monoclinic ZrO₂ [P2₁/c, No. 14], Pt incorporated on the Zr sublattice, overall spin moment 0 μB when the defect charge is 0, 1 μB when it is -1; DFT-r2SCAN (remark: one charge is never the lowest (negative U)); mass-weighted displacement ΔQ between the charge states (0/-1): 2.12 amu^½ Å; largest displacement of an atom between the charge states (0/-1): 0.27 Å
θ-Al₂O₃ [C2/m, No. 12], vacancy on the O sublattice, O site with 3 Al ligands, mean bond length 1.83 Å, net spin moment 0 μB when the charge is +2 and 1 μB when it is +1; DFT-r2SCAN (remark: one charge is never the lowest (negative U)); mass-weighted displacement ΔQ between the charge states (+2/+1): 6.47 amu^½ Å; largest displacement of an atom between the charge states (+2/+1): 1.14 Å
interstitial H near the interface of pseudomorphic Ge on Si(001), bonded to 2 Si (charge +1) or 1 Si (charge -1), 4.1 Å into Si from interface 1; DFT-HSE06 (remark: one site in one model; one charge is only metastable; this method missed its lab check; includes rebonding); mass-weighted displacement ΔQ between the charge states (0/-1): 5.2 amu^½ Å
AlN, Os incorporated on the Al sublattice, overall spin moment 1 μB when the defect charge is 0, 2 μB when it is -1; DFT-r2SCAN; mass-weighted displacement ΔQ between the charge states (0/-1): 1.07 amu^½ Å; largest displacement of an atom between the charge states (0/-1): 0.11 Å
tetragonal rutile SnO₂, Hg incorporated on the Sn sublattice, overall spin moment 1 μB when the defect charge is -1, 0 μB when it is -2; DFT-HSE06; mass-weighted displacement ΔQ between the charge states (-1/-2): 1.63 amu^½ Å; largest displacement of an atom between the charge states (-1/-2): 0.12 Å
Ge, N at a substitutional site complexed with B at a substitutional site, overall spin moment 2 μB when the defect charge is -2, 1 μB when it is -3; DFT-HSE06 (remark: one charge is never the lowest (negative U); the spin is unsure; it has rearranged away from the named sites; the pair isn't bound at some charges); mass-weighted displacement ΔQ between the charge states (-2/-3): 2.84 amu^½ Å; largest displacement of an atom between the charge states (-2/-3): 0.36 Å
GaN, vacancy on the N sublattice complexed with B incorporated on the Ga sublattice, spin magnetic moments of 1 and 0 μB in charge states +2 and +1, respectively, metastable in charge state +1; DFT-HSE06 (remark: one charge is never the lowest (negative U)); mass-weighted displacement ΔQ between the charge states (+2/+1): 3.79 amu^½ Å; largest displacement of an atom between the charge states (+2/+1): 0.28 Å
ZnO, Ru incorporated on the Zn sublattice, spin magnetic moments of 4 and 5 μB in charge states +2 and +1, respectively, metastable in charge state +2; DFT-r2SCAN; mass-weighted displacement ΔQ between the charge states (+2/+1): 7.04 amu^½ Å; largest displacement of an atom between the charge states (+2/+1): 0.87 Å
4H-SiC, Si antisite on the C site complexed with Mg incorporated on the Si sublattice, carbon and silicon sites both quasi-cubic, net magnetic moments of 1 and 0 μB for charge states +1 and 0 respectively, charge state +1 in a metastable configuration; DD-r2SCAN (remark: one charge is never the lowest (negative U)); mass-weighted displacement ΔQ between the charge states (+1/0): 0.83 amu^½ Å; largest displacement of an atom between the charge states (+1/0): 0.11 Å
V_O near the GeO₂/Ge(001) interface, distance to interface 1 = 0.4 Å, in a-GeO₂, Ge coordination number 2; DFT-HSE06 (remark: one site in one model; one charge is only metastable; this method missed its lab check; includes rebonding); mass-weighted displacement ΔQ between the charge states (0/-2): 19.9 amu^½ Å
InP, Sb incorporated on the In sublattice, overall spin moment 0 μB when the defect charge is +2, 1 μB when it is +1; DD-r2SCAN; mass-weighted displacement ΔQ between the charge states (+2/+1): 1.90 amu^½ Å; largest displacement of an atom between the charge states (+2/+1): 0.11 Å
GaAs, vacancy on the As sublattice complexed with Si incorporated on the As sublattice, overall spin moment 0 μB when the defect charge is 0, 1 μB when it is -1; HISS (remark: one charge is never the lowest (negative U)); mass-weighted displacement ΔQ between the charge states (0/-1): 4.97 amu^½ Å; largest displacement of an atom between the charge states (0/-1): 0.54 Å
α-quartz SiO2 [P3221], interstitial B, net spin 1 μB at charge 0 and 0 μB at charge -1, in a metastable form at charge -1; DFT-HSE06 (remark: one charge is never the lowest (negative U)); mass-weighted displacement ΔQ between the charge states (0/-1): 6.88 amu^½ Å; largest displacement of an atom between the charge states (0/-1): 0.75 Å
bixbyite In2O3 [Ia-3], C on O's site, net spin 1 μB at charge +5 and 0 μB at charge +4, in a metastable form at charge +4; DFT-HSE06 (remark: it has rearranged away from the named sites; one charge is never the lowest (negative U); the same atoms are lower as another defect; an unsure charge correction); mass-weighted displacement ΔQ between the charge states (+5/+4): 4.59 amu^½ Å; largest displacement of an atom between the charge states (+5/+4): 0.31 Å
monoclinic HfO₂, Al incorporated on the Hf sublattice complexed with Al incorporated on the Hf sublattice, overall spin moment 2 μB when the defect charge is +2, 1 μB when it is +1; HISS (remark: the same atoms are lower as another defect); mass-weighted displacement ΔQ between the charge states (+2/+1): 3.64 amu^½ Å; largest displacement of an atom between the charge states (+2/+1): 0.36 Å
ZrHfO₄ [Pc, No. 7], H in an interstitial position complexed with Al incorporated on the Zr sublattice, overall spin moment 0 μB when the defect charge is 0, 1 μB when it is -1; DD-r2SCAN (remark: one charge is never the lowest (negative U)); mass-weighted displacement ΔQ between the charge states (0/-1): 2.29 amu^½ Å; largest displacement of an atom between the charge states (0/-1): 0.21 Å